{"compound": "wurtzite-stannite Cu2CdSiS4", "system": "Sn-on-Cu substitution, 1 of 8 replaced", "method": "DFT-r2SCAN", "remark": "doubtful: the cells may be in different spin or electronic states, so their differences needn't come from the stated change", "ΔE_sub [eV]": 2.82}
{"compound": "tetragonal HfZrCN", "space_group": "I-4m2", "system": "neutral Hf monovacancy (next to 4 C and 2 N), 32-atom cell, chemical potentials of the pure elements", "method": "DFT-r2SCAN", "energy of formation [eV]": 6.20}
{"compound": "W", "space_group": "Pm-3n", "system": "(110) surface, 4.4 Å film", "method": "HSE03", "remark": "doubtful: it includes the strain energy of another functional's geometry", "γ_surf [J m⁻²]": 3.87, "observed": "W (Im-3m): mean surface energy 2.9 J/m² (crystal-vapour)"}
{"compound": "rhombohedral CoNi4", "space_group": "R-3m", "method": "DFT-PBEsol", "elastic tensor component C13 [GPa]": 124.6, "elastic tensor component C33 [GPa]": 446.3, "elastic tensor component C44 [GPa]": 96.78, "largest atomic spin magnetic moment [μ_B]": 1.681, "polycrystalline Poisson's ratio ν (Hill average)": 0.290, "polycrystalline longitudinal sound velocity [km s⁻¹]": 6.401}
{"compound": "monoclinic CaMnIrO4", "space_group": "P2/m", "method": "vdW-DF-cx", "net magnetization [Bohr magnetons per atom]": 0.57}
{"compound": "KCNS", "system": "(010) surface slab, thickness ≈ 13 Å, Te substituted for the outermost S", "method": "MS2", "ionization energy [eV]": 5.73}
{"compound": "tetragonal AgCuAl2S4(100) slab", "space_group": "I-42m", "system": "10.6 Å thick layer", "method": "r²SCAN+D3(BJ)-ATM", "γ_surf [J m⁻²]": 1.38}
{"compound": "hexagonal Al2C", "space_group": "P63/mmc", "system": "neutral Al-on-C antisite, 54-atom supercell", "method": "DFT-PBEsol", "density of states N(E) averaged over approximately E_F ± 0.4 eV [states/eV per atom]": 0.179}
{"compound": "ScBiS2", "space_group": "C2/c", "system": "(010) surface, 9.1 Å film", "method": "BEEF-vdW", "density of states N(E) averaged over approximately E_F ± 0.4 eV [states/eV per atom]": 0.255}
{"compound": "rhombohedral Sc4RhPd2Au(10-10) slab", "space_group": "R-3m", "system": "5.3 Å thick layer", "method": "DFT-r2SCAN", "mean nearest-neighbor separation [Å]": 2.651, "z_max − z_min of the slab's atomic positions [Å]": 3.996, "closest atom–atom distance [Å]": 2.562}
{"compound": "triclinic AuAlClBr3", "space_group": "P1", "system": "2D sheet, 2 layers thick", "method": "DFT (LDA)", "computed VBM–CBM gap [eV]": 2.50}
{"compound": "monoclinic VNi2Te3", "space_group": "P21/m", "system": "2D sheet, 1L", "method": "HSE03", "computed VBM–CBM gap [eV]": 0.00}
{"compound": "orthorhombic BaMgGe", "space_group": "Cmcm", "method": "HSEsol", "computed VBM–CBM gap [eV]": 0.20}
{"compound": "perovskite YGaO3(100) slab", "space_group": "Pnma", "system": "8.3 Å thick layer", "method": "DFT-PBEsol", "γ_surf [J m⁻²]": 1.35}
{"compound": "wurtzite GaAs", "space_group": "P63mc", "system": "Bi substituting for As, 1 in 24", "method": "DFT-PBEsol", "ΔE_sub [eV]": 1.14}
{"compound": "orthorhombic Ru3CuAl4", "space_group": "Pmmm", "system": "neutral Cu monovacancy, 32-atom supercell", "method": "DFT-HSE06", "density of states N(E) averaged over approximately E_F ± 0.4 eV [states/eV per atom]": 0.212}